We ran LAK on TlBiSe<sub>2</sub> (R-3m, no. 166) (under an applied pressure of 6 GPa) and found that its hole effective mass (harmonic mean over directions) is 0.151 m₀.